1. freestanding (100)-oriented Hf0.5Zr0.5O2 thin film 6 cation layers thick, cut from the ferroelectric orthorhombic Pca2_1 phase, P ∥ c, alternating Hf/Zr planes, 1×2 supercell, unpassivated, 1 Zn_Hf + 1 V_O per 51 Å² cell, dopants in the subsurface cation layer of the face with the lower pre-doping vacuum level: PBEsol on r2SCAN+rVV10 geometries (remark: the same calculation in r2SCAN+rVV10 missed its lab check; the doped film is only metastable with the dopants in the middle; includes a rearrangement of a face with the dopants in the middle) zinc segregation energy relative to the mid-slab position, negative values favorable -0.593 eV per Zn